Computed values

gaseous c-C4HF7, name: heptafluorocyclobutane by ωB97M-V//ωB97X-D3(BJ) -> ΔE for cation relaxation from the neutral equilibrium structure to a rearranged structure -0.91 eV
gaseous SeH, name: selenium monohydride by ωB97M-V//ωB97X-D3(BJ) -> energy change on structural relaxation of the cation after vertical ionization 0.00 eV, anion relaxation energy (E_relaxed − E_neutral geometry) 0.00 eV
gaseous MoH2F3, name: trifluorodihydridomolybdenum by ωB97M-V//ωB97X-D3(BJ) -> ΔE for cation relaxation from the neutral equilibrium structure to a rearranged structure -1.03 eV, anion relaxation energy (E_relaxed − E_neutral geometry) -1.10 eV
gaseous HfF2(OH), name: difluoro(hydroxo)hafnium by ωB97M-V//ωB97X-D3(BJ) -> energy change on structural relaxation of the cation after vertical ionization -0.30 eV, anion relaxation energy (E_relaxed − E_neutral geometry) -0.06 eV
gaseous Nb(OEt)5, name: pentaethoxoniobium by ωB97M-V//ωB97X-D3(BJ) -> energy change on structural relaxation of the cation after vertical ionization -1.42 eV
gaseous WO2H(OiPr), name: hydrido(isopropoxo)dioxotungsten by ωB97M-V//ωB97X-D3(BJ) -> energy change on structural relaxation of the cation after vertical ionization -0.46 eV, anion relaxation energy (E_relaxed − E_neutral geometry) -0.75 eV
gaseous BCl3(NCMe), name: (acetonitrile)trichloroboron by ωB97M-V//ωB97X-D3(BJ) -> energy change on structural relaxation of the cation after vertical ionization -0.49 eV
gaseous SnMe(vinyl), name: methyl(vinyl)tin by ωB97M-V//ωB97X-D3(BJ) -> energy change on structural relaxation of the cation after vertical ionization -0.37 eV, anion relaxation energy (E_relaxed − E_neutral geometry) -0.11 eV
gaseous In(SH)2, name: bis(sulfanyl)indium by ωB97M-V//ωB97X-D3(BJ) -> energy change on structural relaxation of the cation after vertical ionization -0.93 eV, anion relaxation energy (E_relaxed − E_neutral geometry) -0.52 eV
gaseous Si(allyl)(OMe)3, name: (allyl)trimethoxysilane by ωB97M-V//ωB97X-D3(BJ) -> ΔE for cation relaxation from the neutral equilibrium structure to a rearranged structure -0.80 eV
gaseous SnH2Et, name: ethyldihydridotin by ωB97M-V//ωB97X-D3(BJ) -> energy change on structural relaxation of the cation after vertical ionization -0.80 eV, anion relaxation energy (E_relaxed − E_neutral geometry) -0.55 eV
gaseous TaCl4(OSiMe3), name: tetrachloro(trimethylsiloxo)tantalum by ωB97M-V//ωB97X-D3(BJ) -> negative of the cation's reorganisation energy from the neutral geometry (cation fragments into a loose complex) -1.29 eV, anion relaxation energy (E_relaxed − E_neutral geometry) -0.33 eV
gaseous MoCp(allyl)(CO)2, name: (allyl)dicarbonyl(cyclopentadienyl)molybdenum by ωB97M-V//ωB97X-D3(BJ) -> energy change on structural relaxation of the cation after vertical ionization -0.40 eV
gaseous c-C5F10, name: decafluorocyclopentane by ωB97M-V//ωB97X-D3(BJ) -> energy change on structural relaxation of the cation after vertical ionization -0.94 eV
gaseous GeHMe2Cl, name: chlorodimethylgermane by ωB97M-V//ωB97X-D3(BJ) -> energy change on structural relaxation of the cation after vertical ionization -0.63 eV
gaseous BCl2(OtBu), name: (tert-butoxy)dichloroborane by ωB97M-V//ωB97X-D3(BJ) -> energy change on structural relaxation of the cation after vertical ionization -0.74 eV
gaseous ZnEt2(NHMe2), name: (dimethylamine)diethylzinc by ωB97M-V//ωB97X-D3(BJ) -> energy change on structural relaxation of the cation after vertical ionization -0.87 eV
gaseous Rh(NH2), name: amidorhodium by ωB97M-V//ωB97X-D3(BJ) -> energy change on structural relaxation of the cation after vertical ionization -0.01 eV
gaseous LiF, name: lithium fluoride by ωB97M-V//ωB97X-D3(BJ) -> energy change on structural relaxation of the cation after vertical ionization -0.53 eV, anion relaxation energy (E_relaxed − E_neutral geometry) -0.02 eV
gaseous SeH(tBu), name: (tert-butyl)hydridoselenium by ωB97M-V//ωB97X-D3(BJ) -> energy change on structural relaxation of the cation after vertical ionization -0.06 eV
gaseous Ni(PMe3), name: (trimethylphosphine)nickel by ωB97M-V//ωB97X-D3(BJ) (remark: a ground state's spin is unsure) -> energy change on structural relaxation of the cation after vertical ionization -0.16 eV
gaseous Al(NMe2)2, name: bis(dimethylamido)aluminium by ωB97M-V//ωB97X-D3(BJ) -> energy change on structural relaxation of the cation after vertical ionization -0.95 eV, anion relaxation energy (E_relaxed − E_neutral geometry) -0.37 eV
gaseous GaF3(py), name: trifluoro(pyridine)gallium by ωB97M-V//ωB97X-D3(BJ) -> negative of the cation's reorganisation energy from the neutral geometry (cation fragments into a loose complex) -0.39 eV, anion relaxation energy (E_relaxed − E_neutral geometry) -0.40 eV
gaseous GeO(OH)2, name: dihydroxooxogermanium by ωB97M-V//ωB97X-D3(BJ) -> energy change on structural relaxation of the cation after vertical ionization -0.43 eV, anion relaxation energy (E_relaxed − E_neutral geometry) -1.18 eV